DFT-PBE run on Be2YNbSi2 (space group P-3m1), neutral Si-on-Nb antisite, under +2% of biaxial strain in the (0001) plane (on the ordered crystal's own axes), 24-atom cell, from the pure elements (remark: doubtful: it includes the strain energy of another functional's geometry) finished: defect formation enthalpy ΔH_f = 3.30 eV
PET-OMat-S (machine-learned potential) run on rhombohedral GaAlP2 (space group R3m), neutral antisite gallium on the aluminum sublattice (Ga(Al)), supercell size: 28 atoms, reference: pure elements finished: defect formation enthalpy ΔH_f = 0.42 eV
PET-MAD-S 1.6 (machine-learned potential) run on Pb3CdSe2Te2 (space group R-3m), neutral Te-on-Se antisite, 32-atom cell, from the pure elements finished: defect formation enthalpy ΔH_f = 0.42 eV
PET-OMat-S (machine-learned potential) run on HfTiN2 (space group Pmmn), neutral Ti vacancy, 32-atom cell, from the pure elements finished: defect formation enthalpy ΔH_f = 2.67 eV